HSE06 gives the (010) surface plane of BiPd4As3 (space group Imm2) (6.0 Å thick film) (remark: doubtful: it includes the strain energy of another functional's geometry) a surface energy per unit area of 1.03 J m⁻².